compound & space group & system & method & result \\
\hline
CsCl-type CoSi & - & - & DFT-PBEsol & near-Fermi-level density of states (DOS, window half-width ≈ 0.2 eV) 0.894 states/eV per atom; spin polarisation near the Fermi level -53.35 %; maximum site-projected spin moment 0.473 μ_B; total energy with respect to the P213 structure 204.3 meV/atom \\
AuZn4Al5 & Cm, no. 8 & - & DFT-PBEsol & heat of formation 0.02 eV/atom \\
EuCoSn3 & Cmmm, no. 65 & - & PBE+U & average volume per atom 25.3 Å^3/atom \\
TiSiC2 & P63mc & at 12 GPa & DFT-PBE & ΔV/V0 -5.904 % \\